Simulation summary

compound  space group  case  theory  result
barium strontium chromium oxide Ba7Sr8CrO16  #12  (100)-oriented surface  r2SCAN  surface formation energy 0.8 J m-2
intermetallic Ti3CrCo2  #65  -  r2SCAN  mass per unit volume 6.40 g cm⁻³; decomposition energy ΔEd (compound minus competing phases) 52 meV per atom; atomization energy per atom 4.72 eV per atom; density of states at the Fermi energy 0.77 per eV per atom
intermetallic Ca3Ni2Al9(010)  #71  non-spin-polarized  r2SCAN+rVV10  surface formation energy 1.1 J m-2
intermetallic HoZrCo4  #216  -  r2SCAN  average volume per atom 14 Å³/atom